According to r²SCAN+rVV10, the Bi2Se3(0001)/Sc2Si2O7(010) interface has a separation work of 0.379 J m-2, a shortest nearest-neighbor distance across the interface of 2.90 Å and a potential step due to the interface dipole of -0.0908 eV.
According to r²SCAN+rVV10, the Au(100)/PrOCl(001) interface (remark: this method failed a lab check: work of separation) has a separation work of 0.446 J m-2.
According to r²SCAN+rVV10, the Nb3Pt(100)/Sb2Se3(100) interface (remark: this method failed a lab check: work of separation) has a separation work of 2.64 J m-2.
According to r²SCAN+rVV10, the Rh2P(100)/TiAlN2(001) [rock salt (100)] interface has a separation work of 3.70 J m-2, a shortest nearest-neighbor distance across the interface of 2.16 Å and a Φ(Rh2P) − Φ(TiAlN2) of 2.94 eV.
According to r²SCAN+rVV10, the Al(111)/Bi2Te2S(0001) interface, lattice match 2 (remark: this method failed a lab check: work of separation) has a separation work of 0.421 J m-2.
According to r²SCAN+rVV10, the CsO(010)/TbVO4(100) interface has a separation work of 0.723 J m-2, a shortest nearest-neighbor distance across the interface of 2.15 Å and a potential step due to the interface dipole of -2.05 eV.
At the r²SCAN+rVV10 level, the CuAl2(110)/cubic ZrO2(111) interface (remark: this method failed a lab check: work of separation) shows a separation work of 0.911 J m-2.
At the r²SCAN+rVV10 level, the PdTe(10-11)/ZnTe(110) interface, lattice match 2 (remark: this method failed a lab check: work of separation) shows a separation work of 0.592 J m-2.
At the r²SCAN+rVV10 level, the PrScO3(100)/CuGaSe2(110) interface shows a separation work of 1.15 J m-2, a shortest nearest-neighbor distance across the interface of 1.88 Å and a potential step due to the interface dipole of -1.28 eV.
According to r²SCAN+rVV10, P63/mmc AuSn(10-11) on P-3m1 Mg3Sb2(10-11) (remark: this method failed a lab check: work of separation) has a separation work of 1.10 J m-2.
At the r²SCAN+rVV10 level, I-42d CuAlS2(101) on Fm-3m NaI(100), fit 2 shows a separation work of 0.250 J m-2, a shortest nearest-neighbor distance across the interface of 2.64 Å and a potential step due to the interface dipole of 0.812 eV.
According to r²SCAN+rVV10, the V(100)/ZrRh3(100) interface has a separation work of 5.89 J m-2, a shortest nearest-neighbor distance across the interface of 2.37 Å and a Φ(V) − Φ(ZrRh3) of -0.770 eV.
According to r²SCAN+rVV10, Sn(100) on Ta-ended TaN(10−11) (tungsten carbide structure) has an ideal work of separation (W_sep) of 2.93 J m-2, an adhesion energy W_ad (capped at twice the metal's surface energy) of 1.19 J m-2, a contact angle of 0 deg and an interfacial distance of 2.41 Å.
At the r²SCAN+rVV10 level, the HoMg(100)/AlGaN2(010) [wurtzite (10-10)] interface, lattice match 4 (remark: this method failed a lab check: work of separation) shows a separation work of 2.77 J m-2.
According to r²SCAN+rVV10, Fm-3m Cu(100) on Pca21 CoAsS(010) (remark: this method failed a lab check: work of separation) has a separation work of 1.96 J m-2.
At the r²SCAN+rVV10 level, the WSi2(110)/CaF2(111) interface (remark: this method failed a lab check: work of separation) shows a separation work of 0.464 J m-2.
According to r²SCAN+rVV10, Pnnm CuSe2(010) on P63/mmc Nb2GaC(0001) has a separation work of 3.93 J m-2, a shortest nearest-neighbor distance across the interface of 2.52 Å and a Φ(CuSe2) − Φ(Nb2GaC) of 0.470 eV.
According to r²SCAN+rVV10, the Nb(110)/tetragonal PbTiO3(100) interface (remark: this method failed a lab check: work of separation) has a separation work of 2.32 J m-2.
At the r²SCAN+rVV10 level, the V2C(010)/Nb2Se(100) interface, lattice match 2 shows a separation work of 2.89 J m-2, a shortest nearest-neighbor distance across the interface of 2.10 Å and a Φ(V2C) − Φ(Nb2Se) of -0.372 eV.
At the r²SCAN+rVV10 level, Pnma LaYO3(110) on Pbcn CaNb2O6(100) shows a separation work of 1.57 J m-2, a shortest nearest-neighbor distance across the interface of 2.24 Å and a potential step due to the interface dipole of 0.933 eV.
According to r²SCAN+rVV10, R-3m KErS2(0001) on Cmcm Ta3N5(001) has a separation work of 0.748 J m-2, a shortest nearest-neighbor distance across the interface of 2.55 Å and a potential step due to the interface dipole of -3.18 eV.
According to r²SCAN+rVV10, Pnma Ni3B(011) on C2/m AlNbO4(110) (remark: this method failed a lab check: work of separation) has a separation work of 1.53 J m-2.
At the r²SCAN+rVV10 level, the Al(100)/Al4CO4(010) interface, lattice match 2 (remark: this method failed a lab check: work of separation) shows a separation work of 1.14 J m-2.
According to r²SCAN+rVV10, the TiRu(111)/AgScSe2(0001) interface, lattice match 2 (remark: this method failed a lab check: work of separation) has a separation work of 2.33 J m-2.
At the r²SCAN+rVV10 level, the KTaO3(110)/YPtSb(110) interface shows a separation work of 1.36 J m-2, a shortest nearest-neighbor distance across the interface of 2.15 Å and a potential step due to the interface dipole of 0.213 eV.
At the r²SCAN+rVV10 level, the Pt2Te3(0001)/Ir(110) interface, lattice match 3 shows a separation work of 2.22 J m-2, a shortest nearest-neighbor distance across the interface of 2.48 Å and a Φ(Pt2Te3) − Φ(Ir) of -0.460 eV.
According to r²SCAN+rVV10, the SiO2(101) (P41212)/YOF(0001) interface has a separation work of 2.08 J m-2, a shortest nearest-neighbor distance across the interface of 1.59 Å and a potential step due to the interface dipole of 2.37 eV.
According to r²SCAN+rVV10, the Zr2Ni(110)/Pt(111) interface has a separation work of 5.50 J m-2, a shortest nearest-neighbor distance across the interface of 2.58 Å and a Φ(Zr2Ni) − Φ(Pt) of -2.39 eV.
At the r²SCAN+rVV10 level, the XeIF7(001)/AlGa3N4(010) [wurtzite (11-20)] interface shows a separation work of 0.190 J m-2, a shortest nearest-neighbor distance across the interface of 1.92 Å and a potential step due to the interface dipole of 0.230 eV.
At the r²SCAN+rVV10 level, the In(110)/ZrNi3(10-10) interface, lattice match 2 shows a separation work of 2.86 J m-2, a shortest nearest-neighbor distance across the interface of 2.47 Å and a Φ(In) − Φ(ZrNi3) of -0.761 eV.
According to r²SCAN+rVV10, F-43m AlP(110) on Fd-3m Si(110) has a separation work of 2.75 J m-2, a shortest nearest-neighbor distance across the interface of 2.29 Å and a potential step due to the interface dipole of -0.417 eV.
According to r²SCAN+rVV10, the BaO2(110)/PbBrF(001) interface, lattice match 2 has a separation work of 0.309 J m-2, a shortest nearest-neighbor distance across the interface of 3.41 Å and a potential step due to the interface dipole of -0.765 eV.